r2SCAN+D3(BJ) run on Ca4AlGa3As4O4 (Cm) (remark: doubtful: it includes the strain energy of another functional's geometry) finished: mixing enthalpy with respect to P63mc CaAlAsO and P63mc CaGaAsO = 0.835 meV/atom